With Boltzmann equation in PET-MAD, on a structure that the potential relaxed and DFT didn't, we obtain for Al2O5Sn (No. 12) (temperature: 300, grain: 20) an orientationally averaged lattice thermal conductivity κ_lat with grain-boundary scattering (d = 20 nm, T = 300 K, ML potential, BTE) of 5.11 W/m·K. With Boltzmann equation in PET-MAD, on a structure that the potential relaxed and DFT didn't, we obtain for Al2Ge3Mg2O20Te3 (No. 35) (temperature: 300, grain: 20) an orientationally averaged lattice thermal conductivity κ_lat with grain-boundary scattering (d = 20 nm, T = 300 K, ML potential, BTE) of 5.31 W/m·K. Calculations on GeMgO6Te (No. 102) (temperature: 300, grain: 20) with Boltzmann equation in PET-MAD, on a structure that the potential relaxed and DFT didn't yield an orientationally averaged lattice thermal conductivity κ_lat with grain-boundary scattering (d = 20 nm, T = 300 K, ML potential, BTE) of 6.39 W/m·K. With Boltzmann equation in PET-MAD, on a structure that the potential relaxed and DFT didn't, we obtain for Al2BeS4 (No. 121) (temperature: 300, grain: 20) an orientationally averaged lattice thermal conductivity κ_lat with grain-boundary scattering (d = 20 nm, T = 300 K, ML potential, BTE) of 5.65 W/m·K.